Computed values

Calculations on Cu(CH3NC(CH2)NCH3) adsorbed on Al/Cu-terminated θ-CuAl2(101) with rev-vdW-DF2 yield a shortest Cu–Al bond length between adsorbate and surface of 2.44 Å, a shortest bond between an Cu atom of the adsorbate and an Cu atom of the surface of 2.65 Å, a shortest N–Al bond length between adsorbate and surface of 1.93 Å, a shortest N–Cu bond length between adsorbate and surface of 2.13 Å, an intra-adsorbate C–C bond length of 1.35 Å and an internal Cu-N bond length of the adsorbate of 2.10 Å.